Simulation summary

We ran r²SCAN on r²SCAN+rVV10 geometries on a surface O atom (bonded to Si, and to Si of the adsorbate; 0.4 Å below the adsorbate-free surface's top heavy atom) beside the adsorbed product of the step O-SiHCl2* + H2O → O-SiHCl(OH)* + HCl (earlier: SiHCl3 binds at O-H and loses Cl as HCl) on amorphous SiO2 with 4.1 OH per nm² (coverage 0.69 per nm²) (remark: one small patch, and a learned potential made the glass; the surface is metastable, as it has a lower form; the product may have lower forms) and found that its Bader effective charge of oxygen in the ground state is -1.62 e and its QTAIM charge of O in the presence of the core hole, including the hole's charge is -0.90 e.